Calculated properties

Task: estimate the HSE12s result for a neutral Va_Ta center (site 2 of 2) in C4HfTa3 (space group Cmmm) (32 atoms/cell).
Answer: density of states N(E) averaged over approximately E_F ± 0.4 eV 0.191 states/eV per atom

Q: What does GGA-PBEsol give for Sc substituting for La in LaFe (space group R-3m) (1 in 14)?
A: The density of states N(E) averaged over approximately E_F ± 0.4 eV is 1.207 states/eV per atom, the spin polarization near the Fermi level is -6.21 %, the total spin magnetic moment of the cell is 15.38 μB and the largest atomic spin magnetic moment is 1.185 μB.

Task: estimate the HSE06 hybrid DFT result for a neutral Va_Zn center (8-fold site) in Ba2Pt3Zn6 (space group P31m) (33 atoms/cell).
Answer: density of states N(E) averaged over approximately E_F ± 0.4 eV 0.314 states/eV per atom

Task: estimate the HSE06 hybrid DFT result for a P_N center in NZn3Zr3 (space group Fd-3m) (site fraction 1/4) (remark: doubtful: the average over energy may be far from the value at the Fermi level itself, and can even change the other way).
Answer: density of states N(E) averaged over approximately E_F ± 0.4 eV 0.505 states/eV per atom

Q: What does HSE06 hybrid DFT give for B2InTa3 (space group P63/mmc)?
A: The density of states N(E) averaged over approximately E_F ± 0.4 eV is 0.226 states/eV per atom.

Q: What does r2SCAN+rVV10 give for a neutral Va_Ta center in Fe4ScTa (space group F-43m) (24 atoms/cell)?
A: The density of states N(E) averaged over approximately E_F ± 0.4 eV is 0.694 states/eV per atom, the spin polarization near the Fermi level is -26.78 %, the total spin magnetic moment of the cell is 28.82 μB and the largest atomic spin magnetic moment is 2.407 μB.

Q: What does HSE06 hybrid DFT give for Hf substituting for Y in Mg3Y3Pt2Al (space group P31m) (1 in 9)?
A: The density of states N(E) averaged over approximately E_F ± 0.4 eV is 0.545 states/eV per atom.

Q: What does HSE12s give for a neutral Nb_Al center in AlNb8 (space group Fmmm) (36 atoms/cell)?
A: The density of states N(E) averaged over approximately E_F ± 0.4 eV is 0.960 states/eV per atom.